Calculated properties

C20H14N2 in P-1, no. 2 (at 2 GPa) was studied in rVV10 (remark: doubtful: the cell isn't fully relaxed), where its hole effective mass (harmonic mean over directions) equals 2.573 m_e.

SrNb6O16 in Amm2 was studied in r2SCAN+rVV10, where its hole effective mass (harmonic mean over directions) equals 2.504 m_e.

Within MS1, MgNa4Se6Si2 in C2, no. 5 (uniaxial strain ε = -2% along [100]) (remark: doubtful) is found to have a hole effective mass (harmonic mean over directions) of 1.541 m_e.

Within TPSS, C20H16 in P-1, no. 2 (at 1.5 GPa) (remark: doubtful) is found to have a hole effective mass (harmonic mean over directions) of 2.751 m_e.

Within r2SCAN, ordered Mg0.4Cd0.6Se0.6Te0.4 in R3m, no. 160 (under biaxial strain of -4.5% in the (10-10) plane) is found to have a hole effective mass (harmonic mean over directions) of 0.327 m_e, an E(ε) − E(0) of 26.75 meV atom⁻¹ and an average in-plane stress (tensile positive) of -3.042 GPa.

Within TASK, Hf3Pt2NiSi3 in P3m1 is found to have a hole effective mass (harmonic mean over directions) of 0.555 m_e.

Within r2SCAN, LaO3Y in R-3, no. 148 (under biaxial strain of -1.5% in the (11-20) plane) (remark: doubtful) is found to have a hole effective mass (harmonic mean over directions) of 1.444 m_e.

B3LiS5 in P1, no. 1 was studied in PBEsol, where its hole effective mass (harmonic mean over directions) equals 1.247 m_e.

F6GeSr in R-3, no. 148 was studied in PBEsol (remark: doubtful), where its hole effective mass (harmonic mean over directions) equals 6.446 m_e.

Within r2SCAN+rVV10, C10H8N2S2 in P21/c, no. 14 (at 3 GPa) (remark: doubtful) is found to have a hole effective mass (harmonic mean over directions) of 1.246 m_e.

Within SCAN, Al3BInN5 in Cm, no. 8 (remark: doubtful) is found to have a hole effective mass (harmonic mean over directions) of 1.008 m_e.

spinel GeMg2O4 was studied in r2SCAN, where its hole effective mass (harmonic mean over directions) equals 0.953 m_e, its arithmetic mean of the Voigt and Reuss shear moduli equals 109.8 GPa, its Hill-averaged Young's modulus equals 274.3 GPa, its second-order elastic constant C11 equals 302.2 GPa and its second-order elastic constant C12 equals 122.0 GPa. In experiments on it, the shear modulus is 110 GPa (spinel, single crystal, 298 K), the C11 is 300 GPa (spinel, single crystal, 298 K) and the C12 is 118 GPa (spinel, single crystal, 298 K).

Within PBEsol, ThZrTiO6 in Cm (+0.8% uniaxial strain along [100]) is found to have a hole effective mass (harmonic mean over directions) of 1.470 m_e, an E(ε) − E(0) of 0.433 meV atom⁻¹ and a uniaxial normal stress (compression negative) of 1.274 GPa.

Within TASK, CsGaTe2 in Ama2 is found to have a hole effective mass (harmonic mean over directions) of 1.011 m_e.

Within r2SCAN, CoMn2O6Ta in P1, no. 1 is found to have a hole effective mass (harmonic mean over directions) of 1.963 m_e and a maximum local spin moment of 4.318 Bohr magnetons.

Within vdW-DF2, C22H18B2 in P21/c, no. 14 (remark: doubtful) is found to have a hole effective mass (harmonic mean over directions) of 3.425 m_e.

Within r2SCAN, ordered Li3As0.5Sb0.5 in P-6m2, no. 187 is found to have a hole effective mass (harmonic mean over directions) of 0.432 m_e, an arithmetic mean of the Voigt and Reuss shear moduli of 27.29 GPa, a Hill-averaged Young's modulus of 63.96 GPa, a second-order elastic constant C11 of 81.09 GPa and a second-order elastic constant C12 of 18.64 GPa.

Within SCAN, ordered In0.2Ga0.8P0.4As0.6 in Imm2, no. 44 is found to have a hole effective mass (harmonic mean over directions) of 0.317 m_e.

Within PBEsol, Cd4HfSiO8 in P2/m is found to have a hole effective mass (harmonic mean over directions) of 2.512 m_e.

anatase-type O2Sn (lattice parameters set to ZrO2 values) was studied in optB88-vdW, where its hole effective mass (harmonic mean over directions) equals 4.709 m_e.

Within PBEsol, BeSe4TeZn4 in R3m, no. 160 is found to have a hole effective mass (harmonic mean over directions) of 0.291 m_e.

Within r2SCAN, Cs2PbS4Zn2 in C2/m, no. 12 (under biaxial strain of +0.8% in the (001) plane) is found to have a hole effective mass (harmonic mean over directions) of 1.202 m_e, a median photon energy of the optical transitions of 5.638 eV, an E(ε) − E(0) of 0.589 meV atom⁻¹ and an average in-plane stress (tensile positive) of 0.500 GPa.

Al2O6Sr3 in R-3c, no. 167 was studied in MS1 (remark: doubtful), where its hole effective mass (harmonic mean over directions) equals 2.324 m_e.

C6H8Br2N2Ni in P2/c, no. 13 (lattice parameters set to C6H8Cl2N2Ni values) was studied in SOGGA (remark: doubtful), where its hole effective mass (harmonic mean over directions) equals 2.352 m_e.